Formula & Space group & Method & Result \\
\hline
hexagonal Ga3Mg6Sr2 & #189 & DFT (r2SCAN) & interband ε2 (3 eV) 11; interband ε2 (5 eV) 2.7 \\
tetragonal FeMgRh & #129 & DFT (r2SCAN) & field gradient Vzz (Rh) 1.56 ×10²¹ V/m²; field gradient's asymmetry (Rh) 0.00 \\